amorphous InGaZnO4 of low density (4.75 g/cm³), Zn atom (bonded to 4 O at 1.93 to 2.10 Å), defect-free, quenched sample 8
functional: r2SCAN
remark: such values missed their lab check; a learned potential made the glass
quadrupole coupling C_Q of ⁶⁷Zn: 27.5 MHz
field-gradient asymmetry η: 0.33

amorphous oxide of In and Zn in the atomic ratio 1:3, Zn atom (bonded to 4 O; 2.68 Å from the defect) at an O vacancy holding one H (charge +1; as H on metal; the missing O was bonded to 1 In and 3 Zn; nearest metals Zn at 1.7 Å, In at 2.1 Å, Zn at 2.2 Å, Zn at 2.5 Å and Zn at 3.1 Å)
functional: r2SCAN
remark: such values missed their lab check; a learned potential made the glass
quadrupole coupling C_Q of ⁶⁷Zn: 14.7 MHz
field-gradient asymmetry η: 0.45

amorphous In-Ga-Zn-O (In:Ga:Zn = 2:1:2), Zn atom (bonded to 5 O; to 4 O without the defect; 3.27 Å from the defect) at an O vacancy holding one H (charge -1; as H on metal; the missing O was bonded to 1 In, 1 Ga and 2 Zn; nearest metals Ga at 1.5 Å, In at 1.9 Å, Zn at 2.2 Å, In at 3.0 Å and In at 3.6 Å)
functional: LAK on r²SCAN geometries
remark: such values missed their lab check; a learned potential made the glass; metals trap two of the electrons, and in HSE06 such forms are almost never as stable as charge +1; the sign means little, as η is near 1
quadrupole coupling C_Q of ⁶⁷Zn: 18.9 MHz

amorphous In-Ga-Zn oxide (In:Ga:Zn = 3:1:1), Zn atom (bonded to 3 O at 1.90 to 1.95 Å), defect-free, quenched sample 1
functional: HSE06 on r²SCAN geometries
remark: such values missed their lab check; a learned potential made the glass
quadrupole coupling C_Q of ⁶⁷Zn: 45.7 MHz

amorphous oxide of Ga and Zn in the atomic ratio 1:1, Zn atom (bonded to 4 O; 3.67 Å from the defect) at an O vacancy (charge 0; the missing O was bonded to 3 Ga; nearest metals Ga at 1.5 Å, Ga at 1.7 Å, Ga at 2.7 Å, Zn at 3.1 Å and Zn at 3.2 Å)
functional: r2SCAN
remark: such values missed their lab check; a learned potential made the glass
quadrupole coupling C_Q of ⁶⁷Zn: 16.5 MHz
field-gradient asymmetry η: 0.79

amorphous In-Ga-Zn oxide (In:Ga:Zn = 4:2:3), Zn atom (bonded to 4 O at 1.90 to 2.04 Å), defect-free, quenched sample 6
functional: LAK on r²SCAN geometries
remark: such values missed their lab check; a learned potential made the glass
quadrupole coupling C_Q of ⁶⁷Zn: 19.1 MHz

amorphous In-Ga-Zn oxide (In:Ga:Zn = 2:1:1), Zn atom (bonded to 4 O; 3.99 Å from the defect) at an O vacancy holding two H (charge +2; as one H on metal and a hydroxyl; the missing O was bonded to 4 In; nearest metals In at 2.0 Å, In at 2.3 Å, In at 2.4 Å, In at 2.7 Å and In at 3.6 Å)
functional: HSE06 on r²SCAN geometries
remark: such values missed their lab check; a learned potential made the glass
quadrupole coupling C_Q of ⁶⁷Zn: 18.3 MHz

amorphous oxide of In and Zn in the atomic ratio 1:5, Zn atom (bonded to 4 O; 2.39 Å from the defect) at interstitial H (charge -1; as a hydroxyl; nearest metals Zn at 2.3 Å, Zn at 2.4 Å, Zn at 2.4 Å, Zn at 2.5 Å and In at 2.8 Å)
functional: r2SCAN
remark: such values missed their lab check; a learned potential made the glass; it may ionize in a larger cell; metals trap two of the electrons, and in HSE06 such forms are almost never as stable as charge +1
quadrupole coupling C_Q of ⁶⁷Zn: 22.1 MHz
field-gradient asymmetry η: 0.50

amorphous oxide of Ga and Zn in the atomic ratio 1:2, Zn atom (bonded to 4 O; 3.95 Å from the defect) at an O vacancy holding two H (charge 0; as two H on metals; the missing O was bonded to 1 Ga and 3 Zn; nearest metals Zn at 1.6 Å, Ga at 1.9 Å, Zn at 1.9 Å, Zn at 3.0 Å and Zn at 3.2 Å)
functional: LAK on r²SCAN geometries
remark: such values missed their lab check; a learned potential made the glass
quadrupole coupling C_Q of ⁶⁷Zn: 23.9 MHz

amorphous In-Ga-Zn-O (In:Ga:Zn = 1:2:1), Zn atom (bonded to 4 O; 3.62 Å from the defect) at an O vacancy holding two H (charge +2; as one H on metal and a hydroxyl; the missing O was bonded to 1 In, 2 Ga and 1 Zn; nearest metals Ga at 1.7 Å, Ga at 2.2 Å, In at 2.4 Å, Zn at 2.5 Å and Zn at 3.6 Å)
functional: r2SCAN
remark: such values missed their lab check; a learned potential made the glass
quadrupole coupling C_Q of ⁶⁷Zn: -21.4 MHz
field-gradient asymmetry η: 0.45

amorphous In-Ga-Zn-O (In:Ga:Zn = 1:1:2), Zn atom (bonded to 4 O; 3.02 Å from the defect) at an O vacancy holding two H (charge 0; as two H on metals; the missing O was bonded to 1 In and 3 Zn; nearest metals Zn at 1.8 Å, In at 2.1 Å, Zn at 2.1 Å, Zn at 2.6 Å and Zn at 3.5 Å)
functional: r2SCAN
remark: such values missed their lab check; a learned potential made the glass
quadrupole coupling C_Q of ⁶⁷Zn: -22.8 MHz
field-gradient asymmetry η: 0.43

amorphous In-Ga-Zn-O (In:Ga:Zn = 5:1:6), Zn atom (neighbours O at 1.89, 1.95 and 2.05 Å; H at 1.67 Å; nearest metal In at 2.91 Å; 1.67 Å from the defect) at interstitial H (charge -1; as H on metal; nearest metals Zn at 1.7 Å, Zn at 1.8 Å, In at 2.6 Å, In at 2.9 Å and Ga at 3.0 Å)
functional: r2SCAN
remark: such values missed their lab check; a learned potential made the glass; usually not the lowest form at this charge; the sign means little, as η is near 1
quadrupole coupling C_Q of ⁶⁷Zn: 19.2 MHz
field-gradient asymmetry η: 0.99

amorphous In-Zn oxide (In:Zn = 1:1), Zn atom (neighbours O at 1.96, 1.97 and 1.98 Å; H at 1.76 Å; nearest metal Zn at 2.76 Å; 1.76 Å from the defect) at an O vacancy holding one H (charge +1; as H on metal; the missing O was bonded to 1 In and 3 Zn; nearest metals Zn at 1.7 Å, In at 2.2 Å, Zn at 2.4 Å, Zn at 2.5 Å and In at 3.3 Å)
functional: r2SCAN
remark: such values missed their lab check; a learned potential made the glass
quadrupole coupling C_Q of ⁶⁷Zn: 10.7 MHz
field-gradient asymmetry η: 0.65

amorphous In-Ga-Zn-O (In:Ga:Zn = 3:2:1), Zn atom (bonded to 4 O; 3.34 Å from the defect) at an O vacancy (charge 0; the missing O was bonded to 3 In and 1 Ga; nearest metals In at 1.4 Å, Ga at 2.1 Å, In at 2.3 Å, In at 2.6 Å and Zn at 3.3 Å)
functional: r2SCAN
remark: such values missed their lab check; a learned potential made the glass; it may ionize in a larger cell
quadrupole coupling C_Q of ⁶⁷Zn: 23.9 MHz
field-gradient asymmetry η: 0.56

amorphous In-Ga-Zn oxide (In:Ga:Zn = 1:3:2), Zn atom (bonded to 4 O; 2.80 Å from the defect) at an O vacancy holding two H (charge +2; as one H on metal and a hydroxyl; the missing O was bonded to 2 Ga and 1 Zn; nearest metals Ga at 1.7 Å, Zn at 1.9 Å, Ga at 2.5 Å, Ga at 3.1 Å and In at 3.5 Å)
functional: LAK on r²SCAN geometries
remark: such values missed their lab check; a learned potential made the glass
quadrupole coupling C_Q of ⁶⁷Zn: -19.7 MHz

amorphous In-Ga-Zn-O (In:Ga:Zn = 3:1:2), Zn atom (bonded to 4 O at 1.87 to 2.05 Å), defect-free, melt-quenched sample 6
functional: r²SCAN with semicore states
remark: such values missed their lab check; a learned potential made the glass
quadrupole coupling C_Q of ⁶⁷Zn: -25.8 MHz

amorphous oxide of In and Zn in the atomic ratio 2:1, Zn atom (bonded to 4 O at 1.90 to 2.10 Å), defect-free, melt-quenched sample 2
functional: HSE06 on r²SCAN geometries
remark: such values missed their lab check; a learned potential made the glass
quadrupole coupling C_Q of ⁶⁷Zn: 20.3 MHz

amorphous oxide of In and Zn in the atomic ratio 1:2, Zn atom (bonded to 4 O; 3.66 Å from the defect) at an O vacancy holding one H (charge +1; as H on metal; the missing O was bonded to 1 In and 2 Zn; nearest metals Zn at 1.9 Å, In at 2.0 Å, Zn at 2.0 Å, In at 3.2 Å and Zn at 3.3 Å)
functional: r2SCAN
remark: such values missed their lab check; a learned potential made the glass
quadrupole coupling C_Q of ⁶⁷Zn: 30.8 MHz
field-gradient asymmetry η: 0.74

amorphous In-Ga-Zn-O (In:Ga:Zn = 1:3:6), Zn atom (with a share of the trapped electrons; neighbours O at 2.02, 2.03 and 2.22 Å; nearest metal Zn at 2.36 Å; 3.41 Å from the defect) at interstitial H (charge -1; as a hydroxyl; nearest metals Zn at 2.5 Å, Zn at 2.5 Å, Zn at 2.6 Å, Zn at 2.8 Å and Zn at 3.0 Å)
functional: r2SCAN
remark: such values missed their lab check; a learned potential made the glass; it may ionize in a larger cell; metals trap two of the electrons, and in HSE06 such forms are almost never as stable as charge +1
quadrupole coupling C_Q of ⁶⁷Zn: -24.0 MHz
field-gradient asymmetry η: 0.71

amorphous In-Ga-Zn oxide (In:Ga:Zn = 5:1:3), Zn atom (bonded to 4 O; 3.22 Å from the defect) at an O vacancy (charge +2; the missing O was bonded to 2 In and 1 Zn; nearest metals Zn at 2.2 Å, In at 2.3 Å, In at 2.7 Å, Zn at 3.2 Å and In at 3.3 Å)
functional: LAK on r²SCAN geometries
remark: such values missed their lab check; a learned potential made the glass
quadrupole coupling C_Q of ⁶⁷Zn: -17.8 MHz

amorphous In-Ga-Zn oxide (In:Ga:Zn = 1:1:4), Zn atom (bonded to 4 O; 3.82 Å from the defect) at interstitial H (charge -1; as a hydroxyl; nearest metals Zn at 2.2 Å, Zn at 2.4 Å, Zn at 2.4 Å, Ga at 2.6 Å and In at 2.9 Å)
functional: HSE06 on r²SCAN geometries
remark: such values missed their lab check; a learned potential made the glass; it may ionize in a larger cell; metals trap two of the electrons, and in HSE06 such forms are almost never as stable as charge +1; the sign means little, as η is near 1
quadrupole coupling C_Q of ⁶⁷Zn: 24.2 MHz